Calculated properties

RuSi (Pm-3m, #221), substrate-free layer, 1.77 nm thick, parallel to the (111) plane, 21-atomic-layer slab, Si termination on both surfaces, 300 K, current ∥ [1-21] | r²SCAN (remark: not checked against measurements) | ballistic conductance per width: 9.34 G₀/nm | ballistic conductance per cross-sectional area: 0.409 ×10¹⁵ S/m² | ratio to the bulk's ballistic conductance per area: 0.944 | ratio to the bulk's conductivity (at the same constant relaxation time): 0.701